HSE06+SOC predicts that In$_{2}$SiTe$_{6}$ (C2/c) has a Seebeck coefficient along the most conductive principal axis at 600 K without doping of -896 μV/K, a Seebeck coefficient along the most conductive principal axis at 900 K without doping of -619 μV/K, an intrinsic S at T = 600 K along the principal axis with the second-largest σ of -9 μV/K, an intrinsic S at T = 900 K along the principal axis with the second-largest σ of 70 μV/K, an intrinsic thermopower along the third most conductive direction at 600 K of 211 μV/K and an intrinsic thermopower along the third most conductive direction at 900 K of 131 μV/K.

HSE06+SOC predicts that TaCoTe$_{2}$ (P3m1) has a thermopower S (undoped, a direction, 600 K) of -10 μV/K, a thermopower S (undoped, a direction, 900 K) of 35 μV/K, a thermoelectric power of the undoped crystal parallel to the c axis at 600 K of 377 μV/K and a thermoelectric power of the undoped crystal parallel to the c axis at 900 K of 282 μV/K.

r²SCAN+SOC gives Al$_{3}$LuC$_{3}$ (P6$_{3}$/mmc) (remark: The undoped crystal's own electrons and holes change the coefficient by 10 μV/K or more up to 10¹⁹ per cm³ at 600 K and up to 10²⁰ at 900 K, and the second set's often at heavier doping and lower temperature too. Those values, of which some even have their sign reversed, hang on the gap, and on giving electrons and holes the same relaxation time. r2SCAN usually makes a gap too narrow. HSE06 gives these bands a gap of 0.70 eV) a S (undoped, 300 K) of -78 μV/K, a S (undoped, 600 K) of -80 μV/K and a S (undoped, 900 K) of -92 μV/K.

r²SCAN+SOC gives GaCuS$_{2}$ (Pmn2$_{1}$) (remark: The undoped crystal's own electrons and holes change the coefficient by 10 μV/K or more up to 10¹⁹ per cm³ at 300 K, up to 10²⁰ at 600 K and up to 10²⁰ at 900 K, and the second set's often at heavier doping and lower temperature too. Those values, of which some even have their sign reversed, hang on the gap, and on giving electrons and holes the same relaxation time. r2SCAN can close a real gap. HSE06 gives these bands a gap of 0.73 eV) a thermoelectric power of the undoped crystal parallel to the c axis at 300 K of -76 μV/K, a thermoelectric power of the undoped crystal parallel to the c axis at 600 K of -71 μV/K and a thermoelectric power of the undoped crystal parallel to the c axis at 900 K of -66 μV/K.